GdBrCl in P63mc by r²SCAN+rVV10 => largest atom-resolved magnetic moment 7.30 Bohr magnetons, net magnetization 0.00 T, energy of the lowest non-ferromagnetic order relative to the ferromagnetic state -1 meV per magnetic atom
MgPtIn in P63/mmc by the relaxation of a second structure type (r²SCAN) => change in DFT band gap on going to the half-Heusler structure 0.00 eV, [V(half-Heusler) − V(initial)]/V(initial) 14.0 %